Simulation summary

Ga<sub>2</sub>AlTe<sub>3</sub> [C2/m, monoclinic], wavelength: 405 / hybrid DFT (HSE06) / refractive index at 405 nm on HSE06's bands: 3.70 / birefringence at 405 nm on HSE06's bands: 0.416
NbCoSn(210) surface [F-43m, cubic], no spin / DFT (r2SCAN) / surface energy: 2.47 J/m2